Calculated properties

Calculations on an O vacancy holding one H in amorphous In-Ga-Sn oxide (In:Ga:Sn = 1:1:1) (6 sampled sites that can trap electrons, Fermi level at the conduction band minimum) with HSE06 hybrid DFT (remark: a learned potential made the glass; not checked against measurements) yield a sites stable in the +1 charge state, as a share of all sites of 100 %.
Calculations on the Si-N pair (Si_Ga–Nᵢ) in GaN (charge +1, spin 1/2, about Cs symmetry, nucleus: N with 1 N at 1.35 Å, 1 Si at 1.69 Å and 1 Ga at 1.94 Å, part of the defect, 1.35 Å from the atom with the most spin) with PBEsol on HSE06 geometries yield an isotropic ¹⁴N hfcc of 5.03 MHz, a ¹⁴N anisotropic hyperfine constant b (A∥ = a + 2b) of 9.24 MHz, a CQ(¹⁴N) of -5.03 MHz and a Voronoi spin population of the atom of 0.164 electrons.
With HSE06 hybrid DFT, we obtain for As on Ga's site in CuAu-I ordered InGaAs2 [P-4m2] (net spin 1 μB at charge +1 and 0 μB at charge 0) (remark: such values missed their lab check) a PL FWHM (0 K, hole capture, initial charge 0) of 0.11 eV.
Calculations on an O atom (bonded to 1 In and 3 Zn; to 4 Zn without the defect; 3.75 Å from the defect) at interstitial H (charge +1; as a hydroxyl; nearest metals In at 2.5 Å, Zn at 2.5 Å, Zn at 2.6 Å, Zn at 2.8 Å and Zn at 2.8 Å) in amorphous oxide of In and Zn in the atomic ratio 1:5 with r2SCAN meta-GGA (remark: not checked against measurements; a learned potential made the glass; includes a lasting rearrangement of the glass; without the cell's charged background, about 0.2 eV higher per unit of positive charge; with the core hole its sign may differ) yield an O 1s binding energy shift in the initial-state approximation, relative to the O mean in the pristine film of 0.49 eV and a ΔEB(O 1s, initial state) with respect to the same site in the defect-free cell of 0.15 eV.